DFT results

r²SCAN predicts that BaSi2 (P4332) has a lattice vibrational free energy at 50 K of 35 meV atom⁻¹, a lattice vibrational free energy at 100 K of 31 meV atom⁻¹, a lattice vibrational free energy at 200 K of 13 meV atom⁻¹, a lattice vibrational free energy at 298 K of -15 meV atom⁻¹, a lattice vibrational free energy at 600 K of -145 meV atom⁻¹ and a lattice vibrational free energy at 1000 K of -375 meV atom⁻¹.
r²SCAN gives NiRhAs (P4/nmm) a lattice vibrational free energy at 50 K of 33 meV atom⁻¹, a lattice vibrational free energy at 100 K of 30 meV atom⁻¹, a lattice vibrational free energy at 200 K of 13 meV atom⁻¹, a lattice vibrational free energy at 298 K of -14 meV atom⁻¹, a lattice vibrational free energy at 600 K of -141 meV atom⁻¹ and a lattice vibrational free energy at 1000 K of -369 meV atom⁻¹.
r²SCAN predicts that B33 AlZr has a lattice vibrational free energy at 50 K of 40 meV atom⁻¹, a lattice vibrational free energy at 100 K of 37 meV atom⁻¹, a lattice vibrational free energy at 200 K of 23 meV atom⁻¹, a lattice vibrational free energy at 298 K of -1 meV atom⁻¹, a lattice vibrational free energy at 600 K of -117 meV atom⁻¹ and a lattice vibrational free energy at 1000 K of -330 meV atom⁻¹.
r²SCAN predicts that Al5As2PSe3 (Pmm2) has a lattice vibrational free energy at 50 K of 44 meV atom⁻¹, a lattice vibrational free energy at 100 K of 41 meV atom⁻¹, a lattice vibrational free energy at 200 K of 26 meV atom⁻¹, a lattice vibrational free energy at 298 K of 2 meV atom⁻¹, a lattice vibrational free energy at 600 K of -113 meV atom⁻¹ and a lattice vibrational free energy at 1000 K of -323 meV atom⁻¹.
r²SCAN predicts that Bi2MgO6Pd (P21/c) has a lattice vibrational free energy at 50 K of 58 meV atom⁻¹, a lattice vibrational free energy at 100 K of 56 meV atom⁻¹, a lattice vibrational free energy at 200 K of 45 meV atom⁻¹, a lattice vibrational free energy at 298 K of 26 meV atom⁻¹, a lattice vibrational free energy at 600 K of -70 meV atom⁻¹ and a lattice vibrational free energy at 1000 K of -253 meV atom⁻¹.
r²SCAN predicts that MnB (Cmcm) has a lattice vibrational free energy at 50 K of 80 meV atom⁻¹, a lattice vibrational free energy at 100 K of 79 meV atom⁻¹, a lattice vibrational free energy at 200 K of 74 meV atom⁻¹, a lattice vibrational free energy at 298 K of 63 meV atom⁻¹, a lattice vibrational free energy at 600 K of -4 meV atom⁻¹ and a lattice vibrational free energy at 1000 K of -147 meV atom⁻¹.
r2SCAN+U gives In2MoO8Sb (Cmmm) a lattice vibrational free energy at 50 K of 69 meV atom⁻¹, a lattice vibrational free energy at 100 K of 68 meV atom⁻¹, a lattice vibrational free energy at 200 K of 60 meV atom⁻¹, a lattice vibrational free energy at 298 K of 44 meV atom⁻¹, a lattice vibrational free energy at 600 K of -39 meV atom⁻¹ and a lattice vibrational free energy at 1000 K of -203 meV atom⁻¹.
r²SCAN gives CaB4O6F2 (P-1) a lattice vibrational free energy at 50 K of 115 meV atom⁻¹, a lattice vibrational free energy at 100 K of 113 meV atom⁻¹, a lattice vibrational free energy at 200 K of 106 meV atom⁻¹, a lattice vibrational free energy at 298 K of 94 meV atom⁻¹, a lattice vibrational free energy at 600 K of 31 meV atom⁻¹ and a lattice vibrational free energy at 1000 K of -101 meV atom⁻¹.